First-principles data

C3Dy2O9 (space group #199) / DFT-HSE06 (remark: 4f levels left out) / calculated electronic band gap: 7.8 eV
AgBr8CsIn2 (space group #147) / DFT-HSE06 / calculated electronic band gap: 3.2 eV
YCuBN (space group P4/nmm) / DFT-r2SCAN / calculated electronic band gap: 0.0 eV
BiIn7Mg4 (space group #12) / DFT-r2SCAN / calculated electronic band gap: 0.0 eV
HgPu2F7 (space group Cmmm) / DFT-HSE06 / calculated electronic band gap: 0.0 eV
Co2CuGaSc4 (space group #166) / DFT-r2SCAN / calculated electronic band gap: 0.0 eV
ZnMn2(PO4)2 (space group C2/c) / DFT-HSE06 / calculated electronic band gap: 4.2 eV
Y2ScAg (space group P4mm) / DFT-r2SCAN / calculated electronic band gap: 0.0 eV